We ran r2SCAN meta-GGA on HfMoCu (P4/nmm, #129) and found that its density is 11.61 g/cm³, its mean distance to the nearest neighbour is 2.692 Å, its lattice constant a is 3.237 Å, its lattice constant c is 9.229 Å and its mean distance from the Hf site to its 9 nearest neighbours is 2.806 Å. When Ac2SeSBr2 (P-4m2, #115) is calculated with DFT (PBEsol), the bulk modulus is 48 GPa. We ran DFT (PBEsol) on Mg2Sc2MoWO8 (C2/m) (+1.5% uniaxial strain along [010], other dimensions held) (remark: not the ground state; without LO-TO splitting) and found that its highest zone-center phonon is 649 cm-1. When BaSr3Pt4Ni4 (Pmm2, #25) is calculated with vdW-DF2, the density of states within about 0.4 eV of the Fermi level is 0.793 states/eV per atom and the energy of mixing from SrPtNi and BaPtNi in the Imma structure is 6.813 meV/atom.